Simulation summary

tetragonal ordered Ga0.8Al0.2As (I-4) was studied in DFT-PBE, where its ρ_calc equals 4.768 g cm⁻³, its avg. NN distance rNN equals 2.485 Å, its cell parameter a equals 9.084 Å, its c-axis length equals 5.744 Å and its mean distance between the arsenic site and the 4 closest atoms equals 2.488 Å.
Within DFT-PBE, monoclinic MgZn3Cd2O6 (Cm) (-2% biaxial strain in the (100) plane) is found to have a calculated VBM–CBM gap of 0.5 eV.